- surface of amorphous Al₂O₃, initially clean, with HCl adsorbed at an areal density of 0.9 nm⁻², surface unit cell of 1.11 nm²: r2SCAN+rVV10 (remark: a rebuilt layer, which a real surface needn't reach; from a provisional projection; one patch of a glass that a learned potential made) mean Cl-Al ICOHP (added Cl bonded to 1 Al) -7.61 eV, mean Cl-Al bond order ICOBI (added Cl bonded to 1 Al) 0.91
- a-InGaZnO₄ cooled at a rate of 270 × 10¹² K/s, metal with a share of the trapped electrons at an O vacancy holding one H (charge -1; with two electrons trapped on metals): LAK on r2SCAN geometries (remark: such values missed their lab check; a learned potential made the glass; most sites may ionize in a larger cell; some sites include a lasting rearrangement of the glass; most sites are probably less stable than at charge +1) size of the quadrupole coupling C_Q of ⁷¹Ga (mean over 4 sites where that is Ga) 20.5 MHz, size of the quadrupole coupling C_Q of ⁷¹Ga (lowest of 4 sites where that is Ga) 18.1 MHz, size of the quadrupole coupling C_Q of ⁷¹Ga (highest of 4 sites where that is Ga) 24.5 MHz, scatter (1σ) of the size of the quadrupole coupling C_Q of ⁷¹Ga (over 4 sites where that is Ga) 2.9 MHz
- CCHC(O)CHCC* → CCCHCO* + CHC* on Mo(110): RPBE//rev-vdW-DF2 activation barrier from the adsorbed reactant 1.10 eV
- Si(001)(2×1)-H, band of the twist of GeH2 bonded to two Si (mixed with the wag of GeH2 bonded to two Si; one mode per cell) at the reacting site before the step H* + H* → H2(g) (with both atoms from the first of two neighbouring top atoms that aren't dimerised (SiH-H and GeH-H); each site atom also has an outer H), 2.4 nm² supercell: r2SCAN+rVV10 share of the named motion in the band 76 %
- low quartz (silicon dioxide), P_Si-v_O pair, μ_tot(q = +3) = 0 μB, μ_tot(q = +2) = 1 μB, q = +2 in a metastable atomic configuration: HISS (remark: it has rearranged away from the named sites; the pair isn't bound at some charges; an unsure charge correction; such values missed their lab check) vertical emission energy if radiative (electron capture at charge +3) 2.41 eV, vertical photoionization energy (electron release from charge +2) 7.23 eV, vertical emission energy if radiative (hole capture at charge +2) 1.74 eV, vertical photoionization energy (hole release from charge +3) 6.56 eV
- amorphous Al₂O₃/bixbyite In₂O₃(001) interface with one nearby In atom replaced by Mg, 3.8 Å past interface 1 into the bixbyite In₂O₃: TASK (remark: one site in one model; the same calculation in HSE06 missed its lab check) transition level above valence band of bixbyite In2O3 (+1/-1) 0.09 eV
- [Pt(C₂H₇NO)(H₂O)₂]²⁺ in aqueous solution, square planar, singlet, ligand bound by 1 alcohol OH and 1 amine N, protonated at coordinated alcohol O; ligand, in any protonation state: ethanolamine: B3LYP-D4/C-PCM with no outer waters highest harmonic wavenumber 3770 cm-1
- elementary step *Al(CH₃CH(CH₂)CH₃)(Me-amd) → *Al(Me-amd) + *CH₃CH(CH₂)CH₃ over Al/Sc-terminated Al₃Sc(111), Me-amd: N,N'-dimethylacetamidinate: optB88-vdW//rev-vdW-DF2 (remark: the same calculation in rev-vdW-DF2 missed its lab check) activation barrier from the adsorbed reactant 1.26 eV
- beta-Si3N4 (space group P63/m), Fe on Si's site: DD-RSH-CAM (remark: a charge may not be stable; the carriers may be the host's own; this method missed its lab check) highest stable charge 2 e
- amorphous In-Zn oxide (In:Zn = 1:3), Zn atom (bonded to 4 O at 1.93 to 2.04 Å) (the lower in coupling of 2 such), defect-free, quenched sample 4: r2SCAN with semicore states (remark: such values missed their lab check; a learned potential made the glass) quadrupole coupling C_Q of ⁶⁷Zn 19.2 MHz
- reaction cyclo[C(CH3)(NCH3)N(CH3)Si]* → SiN(C(CH3)(NCH3))(CH3)* on Ru(10-11): r2SCAN+rVV10//rev-vdW-DF2 (remark: not checked against measurements; a pose with a barely broken bond is lower) reaction energy (each species adsorbed separately) -0.46 eV
- 4H-silicon carbide, v_C-v_Si pair, polytype: 4H, defect charge: +1, total spin: 3/2, sites: hexagonal C and hexagonal Si, approx. defect point group: C3v: PBEsol on HSE06 geometries (remark: a state with opposed spins is lower; not HSE06's ground state; not a gapped ground state in this method) net spin on all the C atoms 2.71 electrons, net spin on all the Si atoms 0.29 electrons
- OH-terminated amorphous TiO₂ (4.1 OH nm⁻²), reaction O-H* + HfCl4 → O-HfCl3* + HCl at a full inhibitor layer of butanethiol (bound by BuSH + OH* → C4H9S* + H2O; 2.7 per nm²), 10 Pa gas pressure, 1.46 nm² cell: transition-state theory on HSE06-D3(BJ)//r2SCAN+rVV10 (remark: not checked against measurements; one patch of a glass that a learned potential made; with estimated vibrations) Arrhenius activation energy of desorption of the gaseous product (250 °C) 0.52 eV, log10 of the rate constant of desorption of the gaseous product in s⁻¹ (250 °C) 10.8
- reaction Ti(N(CH3)2)4* → Ti(CH3NCH2)(N(CH3)2)3* + H* on Si-terminated C54-TiSi2(111) precovered with 8.8 Si per nm², 1.82 nm² surface supercell: harmonic transition-state theory on optB88-vdW//rev-vdW-DF2 (remark: the same calculation in rev-vdW-DF2 missed its lab check on clean surfaces' barriers; the barrier may be far too high, as the path may not begin at the reactant's lowest pose; the search may have missed a lower arrangement of the layer; may be too fast, as any rise to the separated fragments isn't counted) log10 of the forward rate constant in s⁻¹ (200 °C) 2.8, log10 of the forward rate constant in s⁻¹ (300 °C) 4.8, log10 of the forward rate constant in s⁻¹ (400 °C) 6.2, log10 of the reaction probability per collision from the gas (300 °C) -0.9
- gas-phase reaction SiBr3CH3 → SiBr2CH3 + Br: a collision-limit estimate on CCSD(T)//PBE0-D3(BJ) with Lindemann falloff (remark: not checked against measurements) log10 of an upper bound on the rate constant in s⁻¹ (300 °C, in 100 Pa of N2) -17.5
- amorphous HfO2 with 6.7 OH per nm², dimethylbis(methylcyclopentadienyl)hafnium adsorbed, 1.19 nm² cell: transition-state theory on ωB97M-V//r2SCAN+rVV10 (remark: not checked against measurements; crowded by its periodic images; one patch of a glass that a learned potential made) Arrhenius activation energy of molecular desorption (250 °C) 1.44 eV, log10 of the rate constant of molecular desorption in s⁻¹ (150 °C) 0.9, log10 of the rate constant of molecular desorption in s⁻¹ (250 °C) 4.2, log10 of the rate constant of molecular desorption in s⁻¹ (350 °C) 6.4, log10 of the rate constant of molecular desorption in s⁻¹ (450 °C) 8.0